formula & space group & case & theory & distance from Ge to C (the 4 nearest C) [Å] & stretching force constant between Ge and C (the 4 nearest C) [eV/Å²] \\
\hline
C & Fd-3m & Ge on C's site, neutral & r2SCAN & 1.78 & 30.4 \\